Calculated properties

Task: estimate the optB86b-vdW result for ordered Cs1.5K0.5AgSb (#6).
Answer: volume 39.0 Å³/atom

Task: estimate the r2SCAN result for the (010) surface plane of YNbN2 (#62) (film thickness 6.5 Å).
Answer: surface formation energy 2.09 J/m2

Task: estimate the MS0 result for a neutral hydrogen interstitial defect (H_i) in ordered CdS0.875Se0.125 (#160) (48-atom simulation cell).
Answer: calculated maximum bandgap in the neighbourhood of the Fermi energy 1.305 eV and calculated HOMO-LUMO gap 0.000 eV

Task: estimate the HSE06 result for the (110) surface plane of Hf2Co4Ga3 (#12) (film thickness 11.1 Å).
Answer: D(E) averaged from about 0.2 eV below to about 0.2 eV above E_F 0.248 states/eV per atom, electron spin polarization in an energy window around E_F 27.57 % and max. atomic spin moment m_s 1.854 Bohr magnetons

Q: What does PBEsol give for a neutral missing aluminum atom (VAl) in ZrRhAl2 (#123) (32-site supercell, all Δμ = 0 relative to the elemental phases)?
A: The defect formation energy is 2.97 eV.

Q: What does HSEsol give for substitutional fluorine on the oxygen site (FO) in CaRh3O4 (#223) (1/16 substitution)?
A: The D(E) averaged from about 0.4 eV below to about 0.4 eV above E_F is 0.368 states/eV per atom.

Q: What does mBEEF give for the (100) surface plane of Ag8In (#139) (film thickness 17.3 Å)?
A: The calculated band gap is 0.00 eV.

Task: estimate the HSE12s result for the (101) surface of Ta5Ga3 (I4/mcm) (11.3 Å film) (remark: doubtful: it includes the strain energy of another functional's geometry).
Answer: surface formation energy 2.48 J/m2

Q: What does HSE06 give for the (11-20) surface plane of ordered MnAs0.5Sb0.5 (#187) (film thickness 5.6 Å)?
A: The magnetization M is 2.00 μ_B/atom.

Q: What does r2SCAN give for a (110) slab of WIr (film thickness ~8 Å)?
A: The D(E) averaged from about 0.2 eV below to about 0.2 eV above E_F is 0.798 states/eV per atom.

Q: What does PBEsol give for Fe4Co (#69)?
A: The length of lattice vector a is 2.788 angstrom, the b lattice parameter is 3.955 angstrom, the c is 19.80 angstrom, the ρ is 8.586 g/cm^3, the average nearest-neighbour interatomic distance is 2.417 angstrom and the minimum atomic pair distance r_min is 2.415 angstrom.

Q: What does r2SCAN give for the (100) surface of WMo2Co2 (I4mm) (10.8 Å film)?
A: The magnetization M is 0.52 μ_B/atom.

Task: estimate the RS-DDH result for Si substituting for As in Cs3Na3As2 (R-3m) (1 in 8) (remark: doubtful: the k-mesh, or the interpolation on it, may be too coarse).
Answer: calculated maximum bandgap in the neighbourhood of the Fermi energy 0.475 eV, net spin magnetization integrated over the cell 2.999 Bohr magnetons and max. atomic spin moment m_s 0.400 Bohr magnetons

Task: estimate the PBEsol result for PdGaAl (I4mm).
Answer: C13 92.66 GPa, C33 253.7 GPa, C44 85.62 GPa and VRH Poisson's ratio 0.370

Task: estimate the LDA result for Sn substituting for Al in Fe4AlSi3 (P4/mmm) (1 in 4) (remark: doubtful: it includes the strain energy of another functional's geometry).
Answer: substitutional energy 3.04 eV

Q: What does r2SCAN give for Ti6CuGa2 (P-62m)?
A: The bulk modulus is 132 GPa.

Q: What does optB86b-vdW give for the (110) surface plane of MnAl (#221) (film thickness 10.3 Å) (remark: doubtful: it includes the strain energy of another functional's geometry)?
A: The surface formation energy is 2.02 J/m2.

Task: estimate the GW (G₀W₀@r2SCAN) result for Al3BAs2P2 (#8).
Answer: calculated band gap 1.85 eV

Q: What does PBEsol give for neutral antisite manganese on the germanium sublattice (MnGe) in inverse Heusler Mn2CoGe (32-site supercell, all Δμ = 0 relative to the elemental phases) (remark: doubtful)?
A: The defect formation energy is 0.80 eV.

Task: estimate the r2SCAN result for Sc4Ni4Ga3Si (#10).
Answer: E_form -0.68 eV atom⁻¹

Task: estimate the PBEsol+DMFT result for the (001) surface plane of WRu2 (#141) (film thickness 17.6 Å).
Answer: calculated band gap 0.00 eV

Task: estimate the PET-OMat-S (machine-learned potential) result for NbRhCoGa (#216).
Answer: lowest zone-centre optic mode frequency (negative when imaginary) 169.2 1/cm

Task: estimate the HSE06 result for the (100) surface plane of ordered In0.8Ga0.2P0.8Sb0.2 (#44) (film thickness 6.3 Å).
Answer: calculated band gap 0.39 eV

Q: What does LDA give for InCrO2 (#166)?
A: The average Fermi velocity is 2.234 10⁵ m/s, the electron spin polarization in an energy window around E_F is 63.22 % and the max. atomic spin moment m_s is 2.974 Bohr magnetons.

Q: What does PBEsol give for the (001) surface plane of CuZrF6 (#12) (film thickness 8.3 Å)?
A: The ionization potential is 8.33 eV.

Q: What does HSE06 give for the (001) surface of Rb2K2OBr2 (I4/mmm) (8.6 Å film)?
A: The surface formation energy is 0.07 J/m2.

Task: estimate the HSE06 result for substitutional cesium on the potassium site (CsK) in K2NaMnCl6 (#87) (1/6 substitution).
Answer: calculated maximum bandgap in the neighbourhood of the Fermi energy 1.951 eV, calculated HOMO-LUMO gap 1.758 eV, net spin magnetization integrated over the cell 12 Bohr magnetons and max. atomic spin moment m_s 3.900 Bohr magnetons

Q: What does HISS+SOC give for a (11-20) slab of BaCdOS (slab thickness of about 8 Å, indexed in the ordered cell, Ba atoms nearest the surface replaced with Pb)?
A: The E_vac − E_CBM is 2.73 eV.

Task: estimate the HSE06 result for Rb2InBiBr6 (#146).
Answer: E_form -1.30 eV atom⁻¹

Task: estimate the HSE06 result for a neutral missing cadmium atom (VCd) (site 8 of 8) in ordered CdS0.5Se0.125Te0.375 (#1) (32-atom simulation cell).
Answer: calculated maximum bandgap in the neighbourhood of the Fermi energy 1.449 eV and calculated HOMO-LUMO gap 0.000 eV

Q: What does LDA give for the (001) surface plane of Y2Au (#62) (film thickness 13.3 Å) (remark: doubtful: it includes the strain energy of another functional's geometry)?
A: The surface formation energy is 1.47 J/m2.

Q: What does TM give for the (11-20) surface plane of KTiS2 (#160) (film thickness 7.1 Å) (remark: doubtful: it includes the strain energy of another functional's geometry)?
A: The surface formation energy is 0.41 J/m2.